First-principles data

Task: estimate the PBEsol+SOC result for half-Heusler MgCuBi.
Answer: superconducting temperature at other mu star (0.10) 0.00 K and superconducting temperature at other mu star (0.16) 0.00 K

Task: estimate the r²SCAN+rVV10 result for Ba2GaSbS5 (Pnma, no. 62).
Answer: mean phonon frequency (Ba) 82 cm-1, mean phonon frequency (Ga) 191 cm-1, mean phonon frequency (Sb) 117 cm-1 and mean phonon frequency (S) 217 cm-1